InGaZnO4 (amorphous, low density, 4.75 g/cm³), In atom (with a share of the trapped electrons; neighbours O at 2.21, 2.31 and 2.37 Å; nearest metal In at 3.52 Å; 2.91 Å from the defect) at interstitial H (charge -1; as a hydroxyl; nearest metals Ga at 2.4 Å, Zn at 2.7 Å, In at 2.7 Å, In at 2.9 Å and Ga at 2.9 Å) | HSE06 ΔSCF on r2SCAN geometries (remark: not checked against measurements; a learned potential made the glass; it may ionize in a larger cell; metals trap two of the electrons, and in HSE06 such forms are almost never as stable as charge +1; without the cell's charged background, about 0.2 eV higher per unit of positive charge) | E_B(In 3d) − ⟨E_B(In 3d, defect-free film)⟩: -1.33 eV